## fluorinated monoclinic HfO2(001), with 7.6 bridging F per nm², surface Hf atom (bonded to 4 O and 2 F, and to F of the adsorbate; 1.0 Å below the adsorbate-free surface's top heavy atom) beside intact adsorbed SiF4, coverage 0.95 per nm²
HSE06 ΔSCF on r2SCAN+rVV10 geometries results
remark: its lab check passed, but had no case like this; one of several forms of this termination; the surface is metastable, as it has a lower form; at best metastable, as a reacted form is lower; less sure for a transition metal in a compound
core-level Hf 4f7/2 binding-energy shift (relative to the substrate's own line): 0.93 eV